Hf₂Ta₃C₅ (R3̄m, No. 166), oxygen-on-carbon substitution (O(C)) (site 2 of 3), doped with 20% oxygen; DFT (PBEsol); density of states within about 0.4 eV of the Fermi level: 0.349 states/eV per atom
ZrCo₆Ge₆ (P3̄1m, No. 162), silicon-on-germanium substitution (Si(Ge)) (site 3 of 3), 1-in-18 replacement; DFT (PBE); density of states within about 0.4 eV of the Fermi level: 0.743 states/eV per atom
HfTiSe₂Te₂ (Pm, No. 6), chlorine-on-tellurium substitution (Cl(Te)) (next to 1 Hf and 2 Ti), 1-in-8 replacement; rev-vdW-DF2; density of states within about 0.4 eV of the Fermi level: 0.450 states/eV per atom
Ca₃Zn₃B₂N₆ (I4mm, No. 107); DFT (PBEsol); density of states within about 0.4 eV of the Fermi level: 0.092 states/eV per atom
Ga₂NP (P3m1, No. 156), magnesium-on-gallium substitution (Mg(Ga)) (next to 1 N), 1-in-18 replacement; AM05; density of states within about 0.4 eV of the Fermi level: 0.112 states/eV per atom
NbSiP (P4/nmm, No. 129), neutral silicon vacancy (V(Si)), supercell size: 24 atoms; DFT-LDA; density of states within about 0.4 eV of the Fermi level: 0.350 states/eV per atom
HfReSi (P31m, No. 157); optB88-vdW; density of states within about 0.4 eV of the Fermi level: 0.284 states/eV per atom
In₂NAs (P3m1, No. 156), cadmium-on-indium substitution (Cd(In)) (site 3 of 6), doped with 16.7% cadmium; DFT (PBEsol); density of states within about 0.4 eV of the Fermi level: 0.226 states/eV per atom
MnCoB₂ (I4̄m2, No. 119), neutral boron vacancy (V(B)) (site 2 of 2), supercell size: 32 atoms; DFT (PBEsol); density of states within about 0.4 eV of the Fermi level: 0.742 states/eV per atom; spin polarisation near the Fermi level: 22.08 %; net spin moment of the cell: 9.223 μB; largest spin moment on one atom: 1.590 μB
NiSi2 (Fm-3m), As substituting for Si, 1 in 16; DFT-LDA; density of states within about 0.4 eV of the Fermi level: 0.283 states/eV per atom
HfZrC₂ (P4/mmm, No. 123); PBE+rVV10L; density of states within about 0.4 eV of the Fermi level: 0.152 states/eV per atom; energy of mixing from HfC and ZrC in the Fm-3m structure: 4.057 meV/atom
PdNiSi2 (Pmc21); DFT-LDA; density of states within about 0.4 eV of the Fermi level: 0.271 states/eV per atom